First-principles data

Task: estimate the DFT-PBEsol result for Ge5SSeTe3 (#8) (+2% biaxial strain in the (001) plane).
Answer: lowest optical phonon at the zone centre (negative if imaginary) 37.04 cm⁻¹